Calculated properties

r²SCAN run on monoclinic PbGeS2 (#14), (010) slab finished: specific surface energy = 0.13 J m-2
r2SCAN+rVV10 run on monoclinic BaMn2O4 (#14), (102) slab finished: specific surface energy = 0.62 J m-2
r²SCAN run on tetragonal Cu3Au4In (#139), (116) slab finished: specific surface energy = 0.99 J m-2
r2SCAN+rVV10 run on monoclinic Cu2CdSnTeS3 (#8), (001) slab (remark: may be polar) finished: specific surface energy = 0.92 J m-2
r²SCAN run on YMo6Se8 (R-3), (21-31) surface (remark: perhaps lowered by a distortion) finished: specific surface energy = 0.51 J m-2
r2SCAN+rVV10 run on rhombohedral Ge5TeSe4 (#160), (10-14) slab finished: specific surface energy = 0.46 J m-2
r2SCAN+rVV10 run on tetragonal NaGaTe2 (#140), (100) slab finished: specific surface energy = 0.29 J m-2
PBEsol run on tetragonal NaBa7(O2)8 (#107), (110) slab finished: specific surface energy = 0.39 J m-2
r²SCAN run on stannite Cu2ZnSiS4 (I-42m), (001) surface (remark: may be polar) finished: specific surface energy = 1.50 J m-2
r²SCAN run on Sr3Zr4V(AsO4)8 (C2), (10-1) surface finished: specific surface energy = 0.59 J m-2
r2SCAN+rVV10 run on monoclinic Bi3SbTe6 (#11), (20-5) slab (remark: may be polar) finished: specific surface energy = 0.24 J m-2
r2SCAN+rVV10 run on monoclinic Mg8Al (#12), (20-1) slab finished: specific surface energy = 0.80 J m-2